Q: What does r2SCAN+rVV10 give for orthorhombic magnesium tellurite molybdate in P2₁2₁2?
A: The bandgap pressure coefficient αP is -44.3 meV/GPa, the calculated volume deformation potential of the band gap aV is 2.71 eV, the calculated volume deformation potential of the minimum direct band gap is 2.47 eV and the K is 61.2 GPa.

Q: What does r2SCAN+rVV10 give for trigonal Bi₄SnSe₇ in P3̄m1?
A: The bandgap pressure coefficient αP is -120 meV/GPa, the calculated volume deformation potential of the band gap aV is 3.98 eV, the calculated volume deformation potential of the minimum direct band gap is 3.98 eV and the K is 33.1 GPa.